Calculated properties

Task: estimate the GAM result for orthorhombic NaAg3ZrSe2S2 (Cmm2).
Answer: mean electronic dielectric constant ε∞ 4.730 and long-wavelength index of refraction (isotropic average) 2.175

Task: estimate the DFT-r2SCAN result for Lu substituting for Sr (10-fold site) in Sr3V2O8 (R-3m) (1 in 6).
Answer: total spin moment ms of the cell 1 Bohr magnetons and largest atomic spin magnetic moment 0.730 Bohr magnetons

Task: estimate the DFT-HSE06 result for tetragonal ScZr4N5(110) (I4/m) (t_film = 5.1 Å) (remark: doubtful).
Answer: work function Φ 2.2 eV

Q: What does DFT-HSE06 give for a Pt-for-Au substitution (Pt(Au)) in alpha-TiAu (1/16 substitution)?
A: The substitution energy E_sub is -0.9 eV.

Q: What does DFT-r2SCAN give for hexagonal TiNiGa(10-10) (P-62m) (t_film = 11.6 Å)?
A: The mean density of states in a window of roughly ±0.2 eV centred on EF is 0.740 states/eV per atom.

Q: What does DFT-r2SCAN give for Ni substituting for Ir in SrIr2Zn (R-3m) (1 in 16)?
A: The mean density of states in a window of roughly ±0.4 eV centred on EF is 0.618 states/eV per atom.

Task: estimate the DFT-HSE06 result for hexagonal NiZn2Al6 (P-62m).
Answer: mean density of states in a window of roughly ±0.2 eV centred on EF 0.230 states/eV per atom

Task: estimate the DFT (LDA) result for monoclinic GaAlP2(001) (P2_1/m) (t_film = 6.4 Å) (remark: doubtful: it includes the strain energy of another functional's geometry).
Answer: specific surface energy 1.0 J m-2

Task: estimate the DFT-HSE06 result for a Mn-for-In substitution (Mn(In)) (11-fold site) in trigonal Ni2In3 (P-3m1) (1/18 substitution).
Answer: spin polarisation in the vicinity of the Fermi level -0.46 %, total spin moment ms of the cell 4.554 Bohr magnetons and largest atomic spin magnetic moment 4.409 Bohr magnetons

Q: What does SevenNet-0 (machine-learned potential) give for SrPd2In (R-3m)?
A: The heat of formation is -0.7 eV/atom.

In experiments on undoped MgSe (zincblende, F-43m), the band gap is 4.0 eV.
Task: estimate the DFT (LDA) result for Sb substituting for Mg in rock-salt MgSe (Fm-3m) (1 in 27).
Answer: calculated widest DOS gap near the Fermi level EF 1.941 eV and calculated energy gap between occupied and unoccupied states 0.000 eV

Task: estimate the optPBE-vdW result for a Hg-for-Cd substitution (Hg(Cd)) in a sheet of cadmium(II) iodide (CdI2) (1/16 substitution).
Answer: ionisation energy 6.5 eV